{"compound": "O vacancy near the amorphous SiO2/amorphous InGaZnO4 interface (model 2)", "system": "3.4 Å deep in the a-InGaZnO4 layer measured from interface 2, bonded to 1 Ga, 1 In and 1 Zn", "method": "r2SCAN meta-GGA", "remark": "one site in one model; a metastable level in HSE06; the glass itself may hold the carrier; the same calculation in HSE06 missed its lab check", "+1/0 trap level above the valence band edge of amorphous InGaZnO4 [eV]": 1.24}